Simulation summary

[PBE+D3] ε-indium monoselenide (remark: doubtful: it includes the strain energy of another functional's geometry): formation energy = -0.53 eV/atom; vs observed: InSe (phase not stated): formation enthalpy -28.2 kcal/mol (298 K, combustion calorimetry)
[DFT (r2SCAN)] Mg3ZnO4 [P4/mmm] (remark: doubtful: it includes the strain energy of another functional's geometry): formation energy = -2.67 eV/atom
[WC] Fe₂CoCu [I4/mmm, tetragonal] (remark: doubtful: it includes the strain energy of another functional's geometry): formation energy = 0.09 eV/atom
[DFT (PBEsol)] L21-Ni₂TiAl: formation energy = -0.64 eV/atom
[DFT (PBE)] Pb₃Zr₂SnO₉ [Amm2, orthorhombic]: formation energy = -2.14 eV/atom
[MACE-MPA-0 (machine-learned potential)] SnMoS₄, 2D sheet: formation energy = -0.33 eV/atom
[PET-MAD-S 1.6 (machine-learned potential)] AgCuPdSb [F-43m, cubic]: formation energy = 0.01 eV/atom
[DFT (PBEsol)] SbNbS₄ [I-4, tetragonal]: formation energy = -0.38 eV/atom
[PET-OMat-S (machine-learned potential)] Fe₂Co₅Ni [P4/mmm, tetragonal]: formation energy = 0.02 eV/atom
[DFT (PBEsol)] Mn2CoPdSb2 [R3m] (remark: doubtful: it includes the strain energy of another functional's geometry): formation energy = -0.13 eV/atom
[DFT (PBE)] perovskite-type Mn4C [Pm-3m] (remark: doubtful): formation energy = -0.07 eV/atom
[DFT (PBE)] Na₂SiO₃ (sodium metasilicate) [Cmc2₁, orthorhombic]: formation energy = -2.34 eV/atom; vs observed: formation enthalpy -383.91 kcal/mol (298 K)
[PBE+U] Ba₃PdCrO₆ [C2/c, monoclinic]: formation energy = -2.35 eV/atom
[DFT (PBE)] Zr4Co7Ge6 [Im-3m] (remark: doubtful: it includes the strain energy of another functional's geometry): formation energy = -0.58 eV/atom
[DFT (PBE)] GaAlO₃ [R-3, rhombohedral] (remark: doubtful: it includes the strain energy of another functional's geometry): formation energy = -2.36 eV/atom
[PET-OMAD-S (machine-learned potential)] SrAg₅ [P6/mmm, hexagonal]: formation energy = -0.17 eV/atom
[DFT (PBE)] In₃AsSb₂ [P3m1, trigonal] (remark: doubtful: it includes the strain energy of another functional's geometry): formation energy = -0.13 eV/atom
[DFT (r2SCAN)] Bi2LuAlO6 [P4/mmm]: formation energy = -2.01 eV/atom
[DFT (PBE)] MnFeCr4S8 [F-43m] (remark: not the ground state; doubtful: it includes the strain energy of another functional's geometry): formation energy = -0.63 eV/atom
[PET-OMat-S (machine-learned potential)] Ca₂SnPI₃ [P4/mmm, tetragonal]: formation energy = -1.06 eV/atom
[PBE+U] K2FeGe2O6 [C2221]: formation energy = -2.06 eV/atom
[PET-OMat-S (machine-learned potential)] CdBe₄SSe₄ [Imm2, orthorhombic]: formation energy = -0.76 eV/atom
[DFT (PBE)] Zn4S2SeTe [P3m1], P3m1 order with 30% unlike pairs: formation energy = -0.65 eV/atom
[PET-OMAD-S (machine-learned potential)] TiHfCN [P4/mmm]: formation energy = -1.45 eV/atom
[SevenNet-0 (machine-learned potential)] CoRuV₄ [P4/mmm, tetragonal]: formation energy = 0.21 eV/atom
[TPSS] Ba₃SnTi₂O₉ [Amm2, orthorhombic]: formation energy = -2.90 eV/atom
[DFT-LDA] PbSi₇C₄Ge₄ [P3m1, trigonal] (remark: doubtful: it includes the strain energy of another functional's geometry): formation energy = 0.20 eV/atom
[SCAN] CoRu₂Si₆ [Immm, orthorhombic] (remark: doubtful: it includes the strain energy of another functional's geometry): formation energy = -0.37 eV/atom
[LAK] Hf₅ZrN₆ [C2/m, monoclinic] (remark: doubtful: it includes the strain energy of another functional's geometry): formation energy = -1.81 eV/atom
[DFT-LDA] ordered Mg₀.₅Zn₀.₅Sc₂O₄ [F-43m, cubic] (remark: doubtful: it includes the strain energy of another functional's geometry): formation energy = -3.41 eV/atom
[SCAN] BaSr₂Sn₃O₉ [P4/mmm, tetragonal] (remark: doubtful: it includes the strain energy of another functional's geometry): formation energy = -2.49 eV/atom
[PET-OMAD-S (machine-learned potential)] AlAg [P4/mmm, tetragonal]: formation energy = -0.03 eV/atom